{"formula": "triclinic zinc rhodium titanium nitride Zn8RhTi7N16", "sg": "P1", "xc": "DFT-r2SCAN", "crystal density [g/cm³]": 5.13, "formation energy with respect to competing phases [meV/atom]": 122, "cohesion energy [eV/atom]": 4.80}
{"formula": "rhombohedral Fe2Co2Al intermetallic", "sg": "R-3m", "xc": "DFT-r2SCAN", "crystal density [g/cm³]": 7.43, "formation energy with respect to competing phases [meV/atom]": 17, "cohesion energy [eV/atom]": 4.78, "electronic DOS g(E_F) [per eV per atom]": 0.36}
{"formula": "monoclinic TiV intermetallic", "sg": "P2_1/m", "xc": "DFT-PBEsol", "crystal density [g/cm³]": 5.57, "formation energy with respect to competing phases [meV/atom]": 97, "electronic DOS g(E_F) [per eV per atom]": 1.60}
{"formula": "monoclinic nickel iron sulfide NiFeS4", "sg": "P2_1/c", "xc": "DFT-r2SCAN", "crystal density [g/cm³]": 4.74, "formation energy with respect to competing phases [meV/atom]": 14, "cohesion energy [eV/atom]": 3.98}